At the r²SCAN+rVV10 level, a regular Si-O bond near the interface of HfO2/SiO2 on Si0.75Ge0.25(001) strained to Si (0.5 Å into the amorphous SiO2 from interface 1, the upper (001) face of Si0.75Ge0.25 against SiO2, total charge 0, reaction: Si-O + NH3 → Si-NH2 + H-O) (remark: one path at one site in one model; the products have a lower arrangement; not checked against measurements) shows a reverse barrier of 0.43 eV and a reaction energy ΔEr (EFS − EIS) of 2.68 eV.
According to r²SCAN, regular aluminum-oxygen bond near the interface of amorphous Al2O3 on amorphous SiO2 (0.6 Å into the amorphous Al2O3 from interface 1, total charge 0, reaction: Al-O + H2O → Al-OH + H-O) (remark: one path at one site in one model; the bonds that change differ from those named; an end point may not be fully relaxed; more than one step, with one saddle converged; the path dips below its end; not checked against measurements) has a reverse barrier of 0.22 eV.
At the LC-ωPBE level, a threefold-coordinated Ga with a dangling bond, bonded to two As and one O, near the interface of Al2O3 on the Ga-terminated GaAs(001) surface (0.5 Å into the GaAs from interface 2, the lower cation-terminated (001) face of GaAs against Al2O3, total charge 0, reaction: Ga• + NH3 → Ga-NH2 + H) (remark: one path at one site in one model; the released atom ends up bonded, not free; not checked against measurements) shows a reverse barrier of 0.66 eV.
At the r²SCAN level, a Si dangling bond backed by two C and one N near the nitrided SiO2/4H-SiC(11-20) interface (0.6 Å into the 4H-SiC from interface 1, total charge +1, reaction: among the atoms of Si-H, a step that forms C-H) (remark: one path at one site in one model; a more direct path may be much lower; the end is hardly a minimum; the end differs between HSE06 and r2SCAN; the same calculation in HSE06 missed its lab check) shows a reverse barrier of 0.01 eV.
At the r²SCAN+rVV10 level, the ligand transfer O* + SF4 → O-SF3* + F*, which hands F to a top Si atom (originally bonded to 4 O) on amorphous SiO2 at a free-OH density of 1.4 nm⁻² (1.45 nm² supercell) (remark: not checked against measurements; one patch of a glass that a learned potential made; other bonds change too; the site is in a strained three-membered ring; the surface is metastable, as it has a lower form) shows a reverse barrier of 1.80 eV.
According to HSE06-D3(BJ)//r²SCAN+rVV10 with a ωB97M-V cluster correction, the etch step (*Si)3Si• + SF4(g) → (*Si)3SiF + SF3(g) (the dangling bond taking F from SF4) on hydrogen-terminated silicon (111) with one Si-H bond per top-layer atom (cell area 1.15 nm²) (remark: r2SCAN+rVV10 missed its lab check on barriers; its electronic state is in doubt; semilocal DFT tends to lower or remove radicals' barriers) has an energy barrier for the back reaction from the adsorbed product complex of 2.13 eV.
At the HSE06 level, oxygen vacancy (V_O) close to the interface between amorphous HfO2 and amorphous InGa3Zn2O8 (0.7 Å into the amorphous InGa3Zn2O8 from interface 2, total charge +1, reaction: H in the O vacancy → the vacancy + H on a nearby anion) (remark: one path at one site in one model; may include a change elsewhere in the stack; the products have a lower arrangement; not checked against measurements) shows a reverse barrier of 0.27 eV and a reaction energy ΔEr (EFS − EIS) of 0.88 eV.
According to r²SCAN, an O vacancy near the interface of amorphous HfO2 on amorphous SiO2 (1.2 Å into the amorphous HfO2 from interface 1, total charge +2, reaction: H in the O vacancy + H on a nearby anion → the vacancy + H2) (remark: one path at one site in one model; an end point may not be fully relaxed; may include a change elsewhere in the stack; not checked against measurements) has a reverse barrier of 0.84 eV.
According to rev-vdW-DF2//r²SCAN+rVV10, the etch step (*Ge)(*Si)SiCl2 + HCl(g) → (*Si)SiCl3 + *GeH (HCl breaking the Si-Ge back bond; once the site has reacted with 1 Cl2) on 2×1-reconstructed Si0.5Ge0.5(100) surface, one Cl per dimer atom (1.22 nm² supercell) (remark: r2SCAN+rVV10 missed its lab check on barriers; a lower path may exist; includes the strain of a crowded layer; one random arrangement of the alloy; other bonds change too) has a reverse barrier of 1.07 eV.
According to RPBE, an O vacancy near the interface of amorphous Al2O3 on bixbyite In2O3(001) (2.4 Å into the bixbyite In2O3 from interface 1, total charge 0, reaction: the O vacancy + H2 → 2 H on its cations) (remark: one path at one site in one model; the products have a lower arrangement; not checked against measurements) has a reverse barrier of 1.19 eV and a reaction energy ΔEr (EFS − EIS) of -0.71 eV.
According to RPBE//r²SCAN+rVV10, the reaction Ta(NMe2)5 → Ta(NMe2)4* + NMe2* (dissociative adsorption) on clean Ru(0001) (1.01 nm² supercell) (remark: r2SCAN+rVV10 missed its lab check on barriers; crowded by its periodic images; other bonds change too) has a reverse barrier of 0.63 eV.
At the r²SCAN level, regular O atom near the a-SiO2/a-InGaZnO4 interface (2.2 Å into the amorphous InGaZnO4 from interface 1, total charge +1, reaction: O-H → H on another O, sought towards the channel's middle) (remark: one path at one site in one model; the products have a lower arrangement; not checked against measurements) shows a reverse barrier of 0.34 eV and a reaction energy ΔEr (EFS − EIS) of 0.07 eV.
At the HSE06-D3(BJ)//r²SCAN+rVV10 with a ωB97M-V cluster correction level, the etch step (*Ge)(*GeH)2GeH + H2O(g) → (*GeH)2GeH(OH) + *GeH (H2O breaking the Ge-Ge back bond) on Ge(110), with one H on each top Ge atom (1.36 nm² cell) (remark: r2SCAN+rVV10 missed its lab check on barriers; a higher saddle may lie on the way; the saddle covers only a later part of the step; the saddle covers only part of the step) shows a reverse barrier of 0.86 eV.
According to RPBE//r²SCAN+rVV10, the reaction Si2H6(g) → SiH3* + SiH3* (dissociative adsorption; SiH3 goes to the Si atom and SiH3 to the Sn atom) at the two atoms of one dimer (bare Si and bare Sn) on H/Si(001)-(2×1), H-covered everywhere but the reaction site (2.36 nm² supercell) (remark: r2SCAN+rVV10 missed its lab check on barriers; one fragment hasn't reached its own site; other bonds change too) has a reverse barrier of 0.31 eV.
According to RPBE//r²SCAN+rVV10, the etch step *ZrF4 + HF(g) → *ZrF4-F + H (on 1 O) (HF splitting its H-F bond) on fluorinated monoclinic ZrO2(-111), with 18.0 F per nm² (at a site with one Zr that starts bonded to O at 1.97, O at 1.99, O at 2.24, F at 2.02, F at 2.07, F at 2.16 and F at 2.36 Å, 1.33 nm² cell) (remark: not checked against measurements; the product is barely a minimum; the surface is metastable, as it has a lower form) has a reverse barrier of -0.01 eV.
At the r²SCAN+rVV10 level, V_O defect in the interface region of Si4O5N2 on Si(001) (0.3 Å into the amorphous Si4O5N2 from interface 1, total charge 0, reaction: Si-Si + H2O → Si-OH + H-Si) (remark: one path at one site in one model; an end point may not be fully relaxed; more than one step, with one saddle converged; the path dips below its end; not checked against measurements) shows a reverse barrier of 0.81 eV.
According to r²SCAN+rVV10, an O vacancy near the interface of orthorhombic Hf0.5Zr0.5O2(100) on amorphous SiO2 (1.8 Å into the amorphous SiO2 from interface 1, total charge 0, reaction: Si-Si + a free H atom → Si• + H-Si, or a bridge of H) (remark: one path at one site in one model; an end point may not be fully relaxed; may include a change elsewhere in the stack; more than one step, with one saddle converged; the path dips below its end; not checked against measurements) has a reverse barrier of 0.45 eV.
According to RPBE//r²SCAN+rVV10, the etch step *MoF2 + *F → MoF3(g) (the Mo is an adatom, and takes F from the terrace) on Mo(110) with 0.9 F/nm² on the terrace (1.12 nm² supercell) (remark: not checked against measurements; a structure isn't fully relaxed; its electronic state is in doubt) has an energy barrier of the back reaction from the adsorbed products of 0.04 eV.
According to HSE06-D3(BJ)//r²SCAN+rVV10, the reaction GeH4(g) → GeH3* + H* (dissociative adsorption; GeH3 goes to the Ge atom and H to the Si atom) at the two atoms of one dimer (bare Si and bare Ge) on clean Si0.75Ge0.25(001)-(2×1) at the in-plane lattice constant of Si (−1.0% strain) (2.36 nm² supercell) (remark: r2SCAN+rVV10 missed its lab check on barriers; one random arrangement of the alloy; other bonds change too; the product isn't quite the equation's) has a reverse barrier of 2.09 eV.
At the HSE06 level, an unsaturated bond on a Si atom bonded to three O atoms, close to the interface of SiO2 on Si(001) (3.1 Å into the amorphous SiO2 from interface 1, total charge 0, reaction: Si• + H2 → Si-H + H) (remark: one path at one site in one model; the products have a lower arrangement; this method missed its lab check) shows a reverse barrier of 0.19 eV and a reaction energy ΔEr (EFS − EIS) of 0.26 eV.
According to RPBE//r²SCAN+rVV10, the etch step *Ti + *OH + HF(g) + NH3(g) → *Ti-F + H2O(g) + NH3(g) (HF turning OH into H2O, with NH3 as the proton's relay) on hydroxylated anatase TiO2(001) carrying 4.7 singly coordinated OH per nm² (1.28 nm² supercell) (remark: not checked against measurements; a barrierless path may exist; a higher saddle may lie on the way; the product is barely a minimum; the saddle covers only a later part of the step; the saddle covers only part of the step) has an energy barrier of the back reaction from the adsorbed products of 0.08 eV.
At the rev-vdW-DF2//r²SCAN+rVV10 level, the etch step *AlCl + *O + HF(g) + H2O(g) → *AlCl-F + *O-H + H2O(g) (HF splitting its H-F bond over AlCl and O, with H2O as the proton's relay) on chlorinated (0001) surface of α-Al2O3 bearing 5.1 terminal chlorine atoms and 5.1 bridging OH groups per square nanometer (cell area 1.37 nm²) (remark: not checked against measurements; a barrierless path may exist; a higher saddle may lie on the way; the saddle covers only a later part of the step; the saddle covers only part of the step) shows an energy barrier for the back reaction from the adsorbed product complex of 0.56 eV.
According to r²SCAN, regular gallium-oxygen bond near the interface of amorphous HfO2 on amorphous InGaZn4O7 (2.1 Å into the amorphous InGaZn4O7 from interface 1, total charge 0, reaction: Ga-O + H2 → Ga-H + H-O) (remark: one path at one site in one model; the products have a lower arrangement; not checked against measurements) has a reverse barrier of 0.32 eV and a reaction energy ΔEr (EFS − EIS) of -0.06 eV.
At the HSE06 level, the •Si≡Si3 defect near the Al2O3/Si(001) interface (0.9 Å into the Si from interface 1, the upper (001) face of Si against Al2O3, total charge +1, reaction: Si-H + H on an anion → bare Si + H2) (remark: one path at one site in one model; the end was held apart, and is no minimum; a doubtful saddle; no saddle lies above both ends; this method missed its lab check) shows a reverse barrier of 0.00 eV.